DFT results

| compound | case | theory | remark | result |
|---|---|---|---|---|
| transfer of H from adsorbed Ir(Me-amd)(CO)2 to the surface, giving Ir(CH3NC(CH3)NCH2)(CO)2* and H*, on Ir(111) carrying 6.2 CN per nm² | 1.61 nm² cell, Me-amd: N,N'-dimethylacetamidinate | optB88-vdW//rev-vdW-DF2 | the same calculation in rev-vdW-DF2 missed its lab check on clean surfaces' barriers; the layer rearranges into a higher form than its reference, and a lower one may exist; the search may have missed a lower arrangement of the layer; the top lies below the separated reactants or products | reaction barrier measured from the adsorbed reactant 0.92 eV; Ea,rev (from separately adsorbed products) -0.11 eV; energy of the activated complex relative to the reactant in the gas phase -3.27 eV |
| reaction chd* → cyclo[CH2CHCHCHCHCH]* + H* on Rh(111) precovered with 1.9 (MeCp) per nm² | 1.57 nm² cell, chd: 1,3-cyclohexadiene | rev-vdW-DF2 | this method missed its lab check on clean surfaces' barriers; the saddle is mainly another motion than the bond's breaking | reaction barrier measured from the adsorbed reactant 0.37 eV |
| Ru(CH2CHCH2)2(a) → Ru(CH2CHCH2)(CH2CCH2)(a) + H(a) on the Ru(0001) facet | - | RPBE//rev-vdW-DF2 | - | reaction barrier measured from the adsorbed reactant 0.35 eV |